Calculated properties

compound	space group	system	method	result
SrOs2O6	R32, no. 155	-	HSE	calculated least direct gap 2.08 eV
Au4PCl	P-1, no. 2	-	r2SCAN+rVV10	volume 21 Å³ per atom
ScSi3N5	P21/m	-	r²SCAN	formation energy -1.4 eV per atom
YMo2N3	P-31m	-	r²SCAN	magnetic moment 0.0 μB per atom
Hf2Ta4W7	R-3m, no. 166	-	BEEF-vdW	magnetic moment 0.0 μB per atom
Fe6GaAl5 (100) surface	Cmmm, no. 65	-	r²SCAN	surface energy 1.8 J/m²
copper cobaltite	I41/amd, no. 141	double counting: following, kelvin: 600	r2SCAN+DMFT at 600 K	magnetic ions' share of the states at the poorer edge of the gap by DMFT, taken as 0 if there is no gap or a wide band sets it 17 %
strontium iodide (211) surface	Pbca, no. 61	-	r2SCAN+rVV10	ionization energy 6.4 eV
Mg2CdTe3	Cc	(101) surface	r2SCAN+rVV10	surface energy 0.4 J/m²
Zr4Ti3TaMn12Ni4	R3, no. 146	-	r²SCAN	volume 15 Å³ per atom
Ca2Tc3O8	C2/m	-	HSE	volume 13 Å³ per atom
SiTeO5	P212121	-	r2SCAN+rVV10	magnetic moment 0.0 μB per atom
ScSi	Cmcm	-	r²SCAN	volume 19 Å³ per atom
Mn4Sn	I4/m, no. 87	double counting: fixed, bands: pbesol, kelvin: 600	PBEsol+DMFT at 600 K with a fixed double counting	magnetic ions' share of the states at the poorer edge of the gap by DMFT, taken as 0 if there is no gap or a wide band sets it 0.00 %; mean lasting moment of the Mn atoms by DMFT 3.46 μB
trigonal Cs3Sb2Br9	P-3m1	-	r2SCANh	formation energy -1.4 eV per atom
Li2MgIn2VO6	C2/m	-	r2SCAN+U	volume 10 Å³ per atom
YPd3Se4	Pm-3n, no. 223	-	r2SCAN+rVV10	formation energy -0.9 eV per atom
Mg2TiO3	Immm	-	r2SCAN+U	formation energy -2.8 eV per atom
Au2TaF3	P21/m, no. 11	-	r²SCAN	density 10.24 g/cm³; energy above competing phases 56 meV/atom; cohesive energy 4.95 eV/atom; states at Fermi level 0.13 per eV per atom
Ti2AuZnSb3	P63mc	-	r2SCAN+rVV10	formation energy -0.2 eV per atom
ScHfMnBe	F-43m, no. 216	-	r²SCAN	bulk modulus 79 GPa
MnMoO6	Pc, no. 7	-	r²SCAN	volume 12 Å³ per atom
Zn2W3O8	P63mc, no. 186	-	r2SCANh	calculated least direct gap 2.92 eV; density 9.40 g/cm³; energy above competing phases -14 meV/atom
Cr2WO6	Pbcn	-	r2SCAN+U	gain of a spin spiral over the lowest collinear order 0.0 meV per magnetic atom; twist of the spin spiral 0 ° per nm; angle from collinear of the spiral's nearest spins that turn 0.00 °; share of a twist's cost that competing couplings take away 0.00 %
PdTiS2	C2/m, no. 12	-	r2SCAN+rVV10	formation energy -1.1 eV per atom
Pd8Sb (100) surface	I4/mmm, no. 139	-	r²SCAN	surface energy 1.5 J/m²
Ba2Sb	I4/mmm	-	r2SCAN+rVV10	calculated band gap 0.0 eV
NaFe3Pt2O9	P63/mcm, no. 193	-	r2SCAN+U	bulk modulus 190 GPa
Ba3Ni3As4	Cmcm, no. 63	-	r²SCAN	magnetic moment 0.0 μB per atom
Na3Mg3Zr7NbN14	R3, no. 146	-	GGA-PBEsol	volume 12 Å³ per atom
ThFe3Ni2	P6/mmm	-	r²SCAN	largest atomic moment 2.74 μB; magnetisation 1.06 T; size of the spin polarisation at Fermi level 66 %; lead of parallel spins over the best other order 8 meV per magnetic atom
Mn4Cu (103) surface	I4/mmm, no. 139	-	r²SCAN	surface energy 1.9 J/m²